First-principles data

r²SCAN+rVV10 predicts that RbCu(OH)4 (C2/m) has a modulus of rigidity (G) of 15 GPa and a Young modulus of 38 GPa. DFT-r2SCAN gives Fe2TiSi (Cm) a modulus of rigidity (G) of 106 GPa and a Young modulus of 264 GPa. r²SCAN+rVV10 gives In3Te2 (P-3m1) a modulus of rigidity (G) of 7 GPa and a Young modulus of 20 GPa. DFT-r2SCAN predicts that SbB7O12 (P-1) has a modulus of rigidity (G) of 15 GPa and a Young modulus of 38 GPa. DFT-r2SCAN predicts that Zr2O3S (P21) has a modulus of rigidity (G) of 43 GPa and a Young modulus of 115 GPa. DFT-r2SCAN gives FeNi3Si4 (R3) a modulus of rigidity (G) of 98 GPa and a Young modulus of 253 GPa. DFT-PBEsol predicts that LuB2C2 (Pbam) has a modulus of rigidity (G) of 158 GPa and a Young modulus of 373 GPa. r²SCAN+rVV10 gives Lu2VO4(AsO4) (I-4m2) a modulus of rigidity (G) of 63.8 GPa and a Young modulus of 169 GPa. DFT-r2SCAN predicts that LiMgBN2 (I-4m2) has a modulus of rigidity (G) of 26 GPa and a Young modulus of 70 GPa. r²SCAN+rVV10 predicts that KBa7Bi3Te3 (R3) has a modulus of rigidity (G) of 17 GPa and a Young modulus of 42 GPa. DFT-r2SCAN predicts that YPtGe (Pnma) has a modulus of rigidity (G) of 59 GPa and a Young modulus of 155 GPa. r²SCAN+rVV10 predicts that chalcopyrite AgGaSe2 has a modulus of rigidity (G) of 15 GPa and a Young modulus of 41 GPa. DFT-r2SCAN predicts that Y2Fe3Co (R-3m) has a modulus of rigidity (G) of 59 GPa and a Young modulus of 149 GPa. DFT-r2SCAN gives Th3Rh3Sb4 (I-43d) a modulus of rigidity (G) of 32 GPa and a Young modulus of 87 GPa. r²SCAN+rVV10 predicts that CsLaSi2Te2O12 (P-3) has a modulus of rigidity (G) of 43 GPa and a Young modulus of 111 GPa. r²SCAN+U gives monoclinic Sr2CoWO6 a modulus of rigidity (G) of 65 GPa and a Young modulus of 170 GPa. r²SCAN+U gives LiCuO2 (P-1) a modulus of rigidity (G) of 51 GPa and a Young modulus of 129 GPa. DFT-r2SCAN gives Cs3Pd6Se8 (Amm2) a modulus of rigidity (G) of 7 GPa and a Young modulus of 17 GPa. DFT-r2SCAN gives PtZr8As4Te8 (R-3m) a modulus of rigidity (G) of 36 GPa and a Young modulus of 91 GPa. r²SCAN+rVV10 predicts that Ac3TaO7 (Cmcm) has a modulus of rigidity (G) of 68 GPa and a Young modulus of 176 GPa. DFT-r2SCAN gives ThCo (Pm-3m) a modulus of rigidity (G) of 31 GPa and a Young modulus of 83 GPa. r²SCAN+rVV10 predicts that Lu5Se6S2 (P4332) has a modulus of rigidity (G) of 26 GPa and a Young modulus of 64 GPa. DFT-r2SCAN predicts that PtSn4 (Ccce) has a modulus of rigidity (G) of 36 GPa and a Young modulus of 92 GPa. DFT-r2SCAN gives MgIrSi (Pnma) a modulus of rigidity (G) of 69 GPa and a Young modulus of 182 GPa.